## diffusion of the pair of substitutional Al and a vacancy on Ta sites along the Σ7 (21-30) twin boundary in WC-type TaN
DFT-PBEsol results
remark: not checked against measurements; not relaxed in its magnetic state
migration barrier in the easiest direction minus the bulk's: 0.11 eV
migration barrier in the easiest direction minus the bulk's, plus the segregation energy: -0.89 eV

## diffusion of the Ni self-interstitial along the coincidence interface of Si-terminated NiSi2(111) with O-terminated α-quartz SiO2(0001), commensurate 7:4 interface supercell, rotated 19.1°, SiO2 strained 2.4%/2.4%
RPBE results
remark: the same calculation in r2SCAN missed its lab check; an idealized interface; a path might leave an antisite behind
migration barrier in the easiest direction minus the bulk's: 0.32 eV
migration barrier in the easiest direction minus the bulk's, plus the segregation energy: -1.09 eV

## diffusion of the pair of substitutional S and a vacancy on Ru sites along the coincidence interface of RuAl(110) with Ti(0001), near-coincidence match 10:18, rotated through 5.3°, Ti layer strained in plane by -2.2% and -4.2%
DFT-r2SCAN results
remark: this method missed its lab check; an idealized interface; metastable, as the host can rebuild around the defect; a path might leave an antisite behind; the defect's lowest form includes an antisite, and might come apart
migration barrier in the easiest direction minus the bulk's: 1.36 eV
migration barrier in the easiest direction minus the bulk's, plus the segregation energy: 0.30 eV